Calculated properties

Crystal & Space group & Case & Functional & Volume change [%] \\
\hline
Ruddlesden-Popper Ba2ZrO4 & I4/mmm & at 6 GPa & r²SCAN & -4.478 \\
AlB2N3 & P-4m2 & at 3 GPa & HSE06 & -0.916 \\